Simulation summary

PET-OMAD-S (machine-learned potential) predicts that LaScPb [I4/mmm] has a shear modulus (VRH average) of 20.30 GPa, a VRH Young's modulus of 53.67 GPa, a single-crystal elastic constant C11 of 100.5 GPa, a single-crystal elastic constant C12 of 9.02 GPa, a single-crystal elastic constant C13 of 35.79 GPa and a single-crystal elastic constant C33 of 91.54 GPa. DFT-PBEsol gives ordered InP$_{0.25}$As$_{0.5}$Sb$_{0.25}$ [P3m1] a crystallographic density D$_x$ of 5.446 g/cm³, a mean nearest-neighbour (NN) spacing of 2.628 Å, a unit cell dimension a of 4.337 Å, a lattice parameter c of 14.26 Å and a mean bond length between the In site and its 4 nearest neighbours of 2.665 Å. DFT-PBEsol predicts that ordered Ga$_{0.5}$Al$_{0.5}$N [P3m1] (P3m1 chemical order, 50% hetero-pairs) has an energy relative to the P3m1 ordering with 33% unlike pairs of 0.978 meV per atom. AM05 predicts that Mg2 O6 Sn1 Zr1 [P4/mmm] has a V/N of 13.3 Å3/atom.